We ran r2SCAN on the (001) CoCr surface (space group Pmma) (8.6 Å thick layer) and found that its near-Fermi-level density of states (DOS, window half-width ≈ 0.2 eV) is 1.040 states/eV per atom.
We ran PBEsol on GaTl2Zr (space group Fmmm) and found that its bulk modulus B is 85 GPa.
We ran PBEsol on LiCu8 (space group C2/m) and found that its near-Fermi-level density of states (DOS, window half-width ≈ 0.4 eV) is 0.295 states/eV per atom.
We ran r2SCAN+rVV10 on RbAgO2 (space group Cmcm) (remark: doubtful: it relaxed to a cell whose proportions differ from the given one's by over 8%) and found that its atomic volume is 20 Å³/atom.
We ran SevenNet-0 (machine-learned potential) on Ba2O12Os2PbSn (space group C2) and found that its atomic volume is 17 Å³/atom.
We ran PBEsol on MoTa8 (space group I4/mmm) (remark: without LO-TO splitting) and found that its top zone-centre optical mode is 185 cm⁻¹.
We ran HISS on the (100) AgS2Y surface (space group P2/m) (19.4 Å thick layer) and found that its electron affinity (EA) is 2.3 eV.
We ran PET-OMat-S (machine-learned potential) on neutral Hf_Sb in half-Heusler HfRuSb (vs. pure elements, 24 atoms/cell) and found that its defect formation energy is 0.3 eV.
When Y2Ir3Rh (space group R-3m) is calculated with r2SCAN, the bulk modulus B is 201 GPa.
We ran PBEsol on As_Se in CaCs2Se2 (space group C2/c) (on 1 of 12 sublattice sites) and found that its total magnetic moment per cell is 1 μ_B.
When Ga_Zn in β-zinc oxalate (on 1 of 6 sublattice sites) is calculated with LDA, the calculated max. energy gap near E_F is 2.768 eV and the calculated energy of the lowest unoccupied state relative to the highest occupied state is 0.000 eV.
When a neutral Si vacancy in K2SiH6 (space group Fm-3m) (36-atom cell) is calculated with revTPSS, the calculated max. energy gap near E_F is 2.595 eV and the calculated energy of the lowest unoccupied state relative to the highest occupied state is 2.595 eV.
We ran r2SCAN+D3(BJ) on the (11-20) Mg2Pd3Sb surface (space group P-3m1) (6.8 Å thick layer) and found that its near-Fermi-level density of states (DOS, window half-width ≈ 0.2 eV) is 0.492 states/eV per atom.
We ran PBEsol on C4NbTa4 (space group I4/m) and found that its stiffness matrix element C33 is 660.7 GPa, its stiffness matrix element C44 is 149.6 GPa, its ν_H is 0.235, its longitudinal wave velocity of the polycrystalline aggregate is 6.339 km/s, its isotropic aggregate V_S is 3.731 km/s and its Debye temperature from elastic wave velocities is 538.3 K.
We ran PET-OMat-S (machine-learned potential) on the (10-10) CaPtSn surface (space group P-62m) (6.4 Å thick layer) and found that its surface formation energy is 0.8 J/m2.
We ran r2SCAN+rVV10 on the (100) Cr3Rh4 surface (space group I4/mmm) (3.9 Å thick layer) (remark: doubtful: it includes the strain energy of another functional's geometry) and found that its surface formation energy is 3.0 J/m2.